Computed values

Crystal; Space group; Case; Functional; Remark; Density of electronic states g(E) within roughly 0.4 eV on either side of the Fermi level [states/eV per atom]
Sr2Zn4AlSn3; P-4m2; -; r2SCAN+SOC; -; 0.217
1T-niobium ditelluride; -; Bi-for-Te substitution, Bi doping level: 25%; r2SCAN meta-GGA; -; 0.638
hexagonal CaPdNi3B; P6/mmm, hexagonal; C-for-B substitution, site fraction 1/6; GGA-PBEsol; -; 0.529
Cu7Al6; R-3m; Ag substituting for Cu (12-fold site), 1 in 28; SOGGA; doubtful; 0.302